First-principles data

bilayer of α-In2Se3-type Al2Te3 (fourfold side down) in AbBcA AbBcA stacking, stacking order: bottom → top, anions: uppercase by DFT (LDA) (remark: not checked against measurements; rough, as the gap is nearly or fully closed) => energy of this stacking minus that of AbBcA BcCaB stacking 87.56 meV per unit cell, interlayer spacing d (between the facing atomic planes) 4.150 Å, electrostatic potential difference (vacuum above minus vacuum below) -2055.3 mV